DFT-r2SCAN gives S at the (10-12)[1-210] symmetric tilt boundary in hexagonal close-packed Ru (sitting substitutionally on Ru positions, solute excess counted as 5.84 solute atoms per nm²) a shortest S–Ru interatomic distance of 2.40 Å, a shortest S–S interatomic distance of 2.70 Å, a S solute Bader net charge of -0.55 e and a GB expansion along the plane normal, referenced to the clean GB of -0.25 Å.

DFT-r2SCAN gives S substituting for Al at the Σ7 (321)[-111] symmetric tilt grain boundary in CsCl-type RuAl (3.0 solute atoms per nm²) a shortest S–Ru interatomic distance of 2.21 Å, a shortest S–Al interatomic distance of 2.78 Å, a S solute Bader net charge of -0.62 e and a GB expansion along the plane normal, referenced to the clean GB of -0.07 Å.